Within HSE06 on r²SCAN+rVV10 geometries, a free-standing HfO2 slab (parent phase: polar orthorhombic Pca21, orientation: (011), cation layers: 8) (polar axis c, with 1 × (O²⁻ added on the positive face and O²⁻ taken off on the negative face) per 37 Å² cell) (remark: not checked against measurements; it may have no barrier to the lower form; only metastable; the k-mesh can miss a band edge) is found to have an electron affinity (from the bulk band edge, polarization's positive face) of 1.91 eV and an electron affinity (from the bulk band edge, polarization's negative face) of 0.10 eV.

an isolated slab with 8 metal-atom layers built from bulk P21/c Hf0.5Zr0.5O2 in the (-101) orientation (Hf and Zr in alternate planes, at +3% biaxial strain, bare) was studied in r²SCAN+rVV10 (remark: not checked against measurements; the k-mesh can miss a band edge), where its electron affinity (from the bulk band edge, mean of both faces) equals 2.21 eV.

Within one-shot HSE06 on r²SCAN+rVV10 orbitals and geometries, a free-standing ZrO2 slab (parent phase: polar orthorhombic Pca21, orientation: (011), cation layers: 8) (polar axis c, with 1 × (O replaced by N on the positive face and H⁺ added on the negative face) per 38 Å² cell) (remark: not checked against measurements; sensitive to the arrangement of H; the k-mesh can miss a band edge) is found to have an electron affinity (from the bulk band edge, polarization's positive face) of 1.44 eV and an electron affinity (from the bulk band edge, polarization's negative face) of 1.23 eV.